Calculations on interstitial C near the interface of SiO<sub>2</sub> on the polar faces of 4H-SiC (0.5 Å into 4H-SiC from interface 1 (Si-face (0001), SiO<sub>2</sub>/4H-SiC), 2 C + 1 Si bonds at q = +2, 1 C + 3 Si bonds at q = -2) with HSE06 (remark: one site in one model; one charge is only metastable; a lower state of another sort isn't counted; its depth differs with its charge; this method missed its lab check; includes rebonding) yield a vertical level above valence band of 4H-SiC (charge -2 to -1) of 2.01 eV, a relaxation energy after the vertical transition (charge -2 to -1) of 1.22 eV and a mass-weighted displacement ΔQ between the charge states (-1/-2) of 4.6 amu^½ Å.